HSE06-D3//r²SCAN+rVV10 predicts that clean Cu2O(111) with adsorbed C2H4 (adsorbed as the whole molecule, 0.81 per square nanometre) has an adsorption energy (negative if bound) of -1.35 eV.